Computed values

Q: What does r2SCAN meta-GGA give for trigonal RhIrAsO6 (P-31c)?
A: The E_f is -1.0 eV atom⁻¹.